Task: estimate the PBEsol result for Au2 Mg1 S2 Se2 Si1 (C2).
Answer: volume 22 Å³/atom

Q: What does PET-OMat-S (machine-learned potential) give for Ag2 Au6 Mn1 (C2/m) (-2.4% equibiaxial strain in (100))?
A: The volume is 17 Å³/atom.